First-principles data

Compound & Space group & Theory & Computed band gap [eV] & observed \\
\hline
β-GaS & P63/mmc & HSE06 hybrid DFT & 2.29 & band gap 2.5 eV \\
Ti5Ta2N8 & R-3m & r2SCAN meta-GGA & 0.00 & - \\
monoclinic BaBi$_2$Ru$_8$O$_{24}$ & Cm & HSE06 hybrid DFT & 1.96 & - \\
monoclinic BaCuN & C2/c & r2SCAN+rVV10 & 0.00 & - \\